compound  space group  case  method  calculated E_g (direct) [eV]
CsLaTe2  R3m  -  HSE06  2.852
ScBi2SbS6  P1  ε_[001] = -2.4%, uniaxial  DD-RSH-CAM  2.515